DFT results

| compound | space group | case | functional | remark | result |
|---|---|---|---|---|---|
| CaMg2S3 | Immm | (010) surface, 5.4 Å film | SCAN+rVV10 | - | electron affinity 1.81 eV |
| triclinic Ta₂Ru₅Al₃ | P1̄ | mercury substituting for aluminum (Hg(Al)) (site 1 of 2), 1 out of 9 | r2SCAN+D3(BJ) | - | substitution energy 3.43 eV |
| hexagonal Sc₃Ir₂NiSn₃ | P6̄2m | indium substituting for tin (In(Sn)), 16.7% In-doped | r2SCAN | - | cell length a 7.560 angstrom; c-axis lattice parameter 3.286 angstrom; mean distance between the dopant and its 4 nearest neighbours 2.749 angstrom; relative change in volume per atom -0.225 % |
| cubic ZrRuRhGa | F4̄3m | - | PBEsol | - | average volume per atom 15.1 A^3/atom |
| Ti₂FeIn | - | film, in (110) orientation,, approximately 8 Å thick, indexed in the ordered unit cell, with Ga on the outermost In sites | PBEsol | - | DOS within ~0.2 eV of EF 0.982 states/eV per atom |
| rhombohedral KClF₂(112̄0) surface | R3̄m | 13.0 Å thick | PBEsol | - | ionisation energy 6.37 eV |
| BaSrPt2Te2 | Imm2 | - | r2SCAN | - | bulk modulus 64 GPa |
| rhombohedral AgAl₆ | R3̄m | neutral aluminum self-interstitial (Alᵢ), 28-site supercell, μ_Ag at the Ag-rich limit | r2SCAN | - | formation enthalpy 4.05 eV |
| tetragonal BaCuSn₃(100) surface | I4mm | 4.9 Å thick | r2SCAN | - | calculated bandgap 0.00 eV |
| In2Sb4Te9 | Cm | - | sX-LDA | - | calculated bandgap 0.27 eV |
| tetragonal Sr₃Nb₂O₇ | I4/mmm | neutral niobium self-interstitial (Nbᵢ), 24-atom cell, μi = μi(pure element) | HSE06 | doubtful: it includes the strain energy of another functional's geometry | formation enthalpy 9.67 eV |
| Ru3CuAl6 | C2 | Fe substituting for Cu, 1 in 4 | rev-vdW-DF2 | doubtful: it includes the strain energy of another functional's geometry | substitution energy -0.77 eV |
| Mo5CuAl2 | P-4m2 | neutral Al-on-Mo antisite (next to 4 Al, 2 Cu and 8 Mo), 32-atom cell | r2SCAN | - | mean outward relaxation of the nearest neighbours around the defect 0.003 angstrom; largest atomic shift in the host crystal 0.070 angstrom |
| alpha-cristobalite BeF₂(001) surface | P4₁2₁2 | 9.9 Å thick | WC | doubtful: it includes the strain energy of another functional's geometry | specific surface energy 1.02 J/m² |
| AlSb | F-43m | Bi substituting for Al, 1 in 27 | TM | doubtful: it includes the strain energy of another functional's geometry | substitution energy 1.36 eV |
| orthorhombic Ta₂VRu₅ | Pbam | neutral vanadium vacancy (Vac(V)), 32-atom cell, μi = μi(pure element) | PET-MAD-S 1.6 (machine-learned potential) | - | formation enthalpy 3.33 eV |